{"compound": "tetragonal Hf4Ti2OsRu", "space_group": "P4/mmm", "method": "SevenNet-l3i5 (machine-learned potential)", "ΔE_mix vs. P4/mmm Hf2TiRu and P4/mmm Hf2TiOs [meV atom⁻¹]": -1.825}
{"compound": "tetragonal Hf8Ti4OsRu3", "space_group": "I4/mmm", "method": "r2SCAN meta-GGA", "remark": "doubtful: the cell and its end members may not have kept one structure", "ΔE_mix vs. P4/mmm Hf2TiRu and P4/mmm Hf2TiOs [meV atom⁻¹]": -0.733}